Mn$_{4}$VNb$_{3}$ in P4/mmm; r2SCAN; permittivity at 633 nm (ε1) 6.0; permittivity at 633 nm (ε2) 32
Gd3Ni6Al2 in Im-3m; r2SCAN; permittivity at 633 nm (ε1) -8.3; permittivity at 633 nm (ε2) 27
NiCo$_{2}$Si in I$\bar{4}$m2; r2SCAN; permittivity at 633 nm (ε1) -0.28; permittivity at 633 nm (ε2) 29
Sr2Ag4InAl3 in P-4m2; r2SCAN; permittivity at 633 nm (ε1) -14; permittivity at 633 nm (ε2) 13
SnPdSr in P$\bar{6}$2m; r2SCAN; permittivity at 633 nm (ε1) -2.2; permittivity at 633 nm (ε2) 18
SrMgGa2Al in I-4m2; r2SCAN; permittivity at 633 nm (ε1) 1.4; permittivity at 633 nm (ε2) 27
V$_{6}$HfP$_{4}$ in P$\bar{6}$m2; r2SCAN; permittivity at 633 nm (ε1) 4.7; permittivity at 633 nm (ε2) 26
Al$_{5}$Ta$_{2}$Ge$_{5}$ in Cmcm; r2SCAN; permittivity at 633 nm (ε1) 13; permittivity at 633 nm (ε2) 25
SnGa$_{6}$Ag$_{8}$ in R$\bar{3}$; r2SCAN; permittivity at 633 nm (ε1) -25; permittivity at 633 nm (ε2) 20
Sn$_{5}$PtSe$_{4}$ in I4/mmm; r2SCAN+rVV10; permittivity at 633 nm (ε1) -1.9; permittivity at 633 nm (ε2) 32
Y3Ga4 in Cmcm; r2SCAN; permittivity at 633 nm (ε1) 1.1; permittivity at 633 nm (ε2) 14
Ag$_{7}$Pt$_{3}$ in Amm2; r2SCAN; permittivity at 633 nm (ε1) -8.0; permittivity at 633 nm (ε2) 18